Simulation summary

With r2SCAN meta-GGA, we obtain for Ni₄Zn₃Si (Im3̄m) an incompressibility of 185 GPa.

With HSE06 hybrid DFT, we obtain for Mg₅VO₆ (C2/m) a theoretical smallest direct gap of 3.45 eV, a theoretical density of 3.96 g cm⁻³ and an energy above the convex hull of competing phases of 3 meV per atom.